Calculated properties

RbKAuSb in #38, substitutional Ni impurity at the Au site, 1 in 8 | BLYP | net spin magnetisation per cell 1 μB | maximum atom-resolved spin moment 0.660 μB
palmierite-type Ba3Nb2O8 in R-3m, Y substituting for Nb, 1 in 4 | PBEsol | net spin magnetisation per cell 2 μB | maximum atom-resolved spin moment 0.494 μB